Calculated properties

- wurtzite Zn0.67Mg0.33O with Si on 4.17% of the cation sites and compensating vacancies on 4.17% of the cation sites, stress-free, one quasi-random Zn28Mg16Si2O48 cell: PBEsol (remark: not checked against measurements) longitudinal acoustic velocity along c (open circuit) 6.33 km s⁻¹
- wurtzite ZnO with Cd on 8.33% of the cation sites, (0001) film at -3% biaxial strain, one quasi-random Zn44Cd4O48 cell: LDA (remark: not checked against measurements; the gap is narrow, which makes responses unsure) longitudinal acoustic velocity along c (open circuit) 6.96 km s⁻¹
- wurtzite ZnO co-doped with Na (16.7% of cation sites) and B (16.7% of cation sites), zero stress, one Zn₃₂Na₈B₈O₄₈ special quasirandom structure (SQS): r²SCAN+rVV10 (remark: not checked against measurements) longitudinal acoustic velocity along c (open circuit) 5.67 km s⁻¹
- wurtzite GaN co-doped with Ca (4.17% of cation sites) and Sn (4.17% of cation sites), zero stress, one Ga₄₄Ca₂Sn₂N₄₈ special quasirandom structure (SQS): r2SCAN (remark: not checked against measurements) longitudinal acoustic velocity along c (open circuit) 7.79 km s⁻¹